DFT (PBEsol) predicts that tetragonal AgGaSe<sub>2</sub> [P-4m2, tetragonal] has an energy relative to the I-42d order of 32.15 meV/atom.